At the r2SCAN level, Si(001) + 1 Cl + 2 F − 1 Si (structure 230415) shows an energy relative to the initial configuration of -0.66 eV.